Task: estimate the DFT (r2SCAN) result for the Σ5 (310)[001] symmetric tilt coincidence-site-lattice boundary in CsCl-type NiAl with S occupying the Al site (substituting for Al 1.3 Å from the boundary plane, one solute atom per 0.78 nm²) (remark: not checked against measurements).
Answer: E_seg vs. substitutional solute in bulk NiAl (E_seg < 0: segregation favored) -1.66 eV